Calculated properties

Within DFT-PBEsol, Cs4H4Se3SO16 in P1, #1 is found to have a conduction-band effective mass of 0.75 mₑ.
Within AM05, Sn2GeSiO8 in Cmm2, #35 (+2% equibiaxial strain in (001)) is found to have a conduction-band effective mass of 0.19 mₑ.
Within PBE+D3, Ga2Al2Sb3As in Amm2 (remark: doubtful: the gap is so narrow that the bands may be inverted) is found to have a conduction-band effective mass of 0.03 mₑ.
Within DFT-PBE, ordered Ti0.5Zr0.5O2 in Cmmm, #65 (remark: doubtful) is found to have a conduction-band effective mass of 0.92 mₑ.
Within DFT-PBEsol, SnCSi2O8 in Cmmm is found to have a conduction-band effective mass of 0.32 mₑ.
Within DFT-r2SCAN, Ba2TiSnO6 in Amm2, #38 (+2% axial strain along [001] at fixed cross-section) is found to have a conduction-band effective mass of 0.45 mₑ.
Within DFT-PBE, Na2ZnSi2O6 in Fdd2 (+0.75% uniaxial strain along [010]) (remark: doubtful: the differences between the cells may be largely numerical noise or rounding) is found to have a conduction-band effective mass of 0.47 mₑ.
ScAlSi2O7 in C2, #5 (+1.5% equibiaxial strain in (100)) was studied in GLLB-SC, where its conduction-band effective mass equals 0.68 mₑ.
Within DFT-r2SCAN, PbCO4 in I4_1md, #109 (remark: doubtful: the gap is so narrow that the bands may be inverted) is found to have a conduction-band effective mass of 0.35 mₑ.
Within WC, NaAg4Br5 in C2/m, #12 (+1.6% equibiaxial strain in (001)) is found to have a conduction-band effective mass of 0.21 mₑ.
PbZn5Se6 in P3m1, #156 was studied in DFT-PBE, where its conduction-band effective mass equals 0.82 mₑ.
Within GFN1-xTB (tight binding), AlB3N4 in Pm, #6 (+2% axial strain along [100] at fixed cross-section) is found to have a conduction-band effective mass of 0.58 mₑ.
Ba3B2As4 in P212121 (+1% biaxial strain in the (010) plane) was studied in DFT-PBE (remark: doubtful), where its conduction-band effective mass equals 0.70 mₑ.
Within DFT (LDA), Hg3S2Se in C2 is found to have a conduction-band effective mass of 0.96 mₑ.
Within DFT (LDA), TiGeSi2O8 in Immm, #71 (-1% equibiaxial strain in (100)) is found to have a conduction-band effective mass of 1.04 mₑ.
ordered BaTe0.25Se0.75 in Pm-3m, #221 was studied in DFT-PBE, where its conduction-band effective mass equals 0.41 mₑ.
Zn2InAl3O8 in R-3m was studied in DFT-PBE, where its conduction-band effective mass equals 0.30 mₑ.
InGa5P3As3 in P3m1 (at 1.5 GPa) was studied in DFT (LDA), where its conduction-band effective mass equals 0.03 mₑ.
Ba2LaSbO6 in R-3 (+1% biaxial strain in the (0001) plane) was studied in DFT-r2SCAN (remark: doubtful), where its conduction-band effective mass equals 0.68 mₑ.
SnGe4SeTe4 in Cm, #8 was studied in GLLB-SC, where its conduction-band effective mass equals 0.26 mₑ.
TiO2-II in Pbcn was studied in DFT-PBE (remark: doubtful), where its conduction-band effective mass equals 2.01 mₑ. Experiment gives TiO2 (anatase, I41/amd) an electron mass of 1 m_e (single crystal).
SnSiO4 in I41md (+2.4% biaxial strain in the (001) plane, other dimensions held) was studied in DFT-PBEsol, where its conduction-band effective mass equals 0.26 mₑ.
Within DFT-PBEsol, BaSrHfSnO6 in Pmmm, #47 is found to have a conduction-band effective mass of 0.35 mₑ.
LaLuS3 in P3m1, #156 was studied in DFT-PBE, where its conduction-band effective mass equals 0.59 mₑ.